Calculated properties

m-HfO₂, Vac_Hf-Si_Hf pair, charge -4, C1 symmetry, local vibrational mode: the highest of 3 by r2SCAN (remark: its lab check passed, but had no case like this) → Δω_harm (²⁸Si→³⁰Si at defect Si) -13.8 cm^-1, change in harmonic vibrational frequency on ¹⁸O labelling of one ¹⁶O lying 1.58 Å from the Si of the defect -20.6 cm^-1
4H-SiC, S_C-N_C pair, 4H polytype, charge +1, Cs symmetry, local vibrational mode: the 2nd highest of 2, in a phonon gap by r2SCAN (remark: its lab check passed, but had no case like this) → harmonic wavenumber shift Δν for ¹⁵N-for-¹⁴N substitution at the defect's nitrogen atom -12.9 cm^-1, Δω_harm (²⁸Si→³⁰Si, one Si at 1.87 Å from defect N) -2.1 cm^-1
beta-Si3N4 [P63/m], Mg on Si's site next to interstitial H, charge 0, Cs symmetry, local vibrational mode: the 2nd highest of 3 found about its light atoms, a bend or wag of H across its bond to N by r2SCAN (remark: may lie within the host's longitudinal optical band) → harmonic ¹⁴N → ¹⁵N isotope shift for an N atom 1.03 Å from the defect H atom -6.5 cm^-1
Si, N_Si-As_Si pair, charge 0, C3v symmetry, local vibrational mode: the only one, 2-fold degenerate by r2SCAN → harmonic wavenumber shift Δν for ¹⁵N-for-¹⁴N substitution at the defect's nitrogen atom -18.1 cm^-1
alpha-Al₂O₃, Zn_Al-C_Al pair, charge 0, C1 symmetry, local vibrational mode: the 2nd highest of 3 by r2SCAN (remark: its lab check passed, but had no case like this) → ¹²C→¹³C isotope shift of the harmonic frequency for the defect's C atom -39.0 cm^-1
alpha-quartz SiO₂ [P3₂21], Hᵢ-C_Si pair, charge -1, C1 symmetry, local vibrational mode: the highest of 6, mainly a stretch of C-H by r2SCAN → Δω_harm (H→D at the defect) -770.2 cm^-1, H/D wavenumber ratio in the harmonic approximation on deuteration of the defect 1.344, ¹²C→¹³C isotope shift of the harmonic frequency for the defect's C atom -11.1 cm^-1
InGaZnO₄ [P2/m], Oᵢ defect, Ga and Zn ordered in rows, charge 0, C1 but nearly Cs symmetry, local vibrational mode: the only one, mainly a stretch of O-O by r2SCAN (remark: its lab check passed, but had no case like this) → ν_harm(¹⁸O) − ν_harm(¹⁶O) for isotopic substitution of the defect O -25.5 cm^-1, harmonic ¹⁶O → ¹⁸O isotope shift for an O atom 1.45 Å from the defect O atom -29.9 cm^-1
GaN, Li_Ga-Ca_Ga pair, charge -2, Cs symmetry, local vibrational mode: the 4th highest of 5 found about its light atoms, in a phonon gap by r2SCAN (remark: its lab check passed, but had no case like this; the defect has a further local mode, which wasn't calculated; further local modes may be missing) → Δω_harm (⁷Li → ⁶Li at the defect) 8.0 cm^-1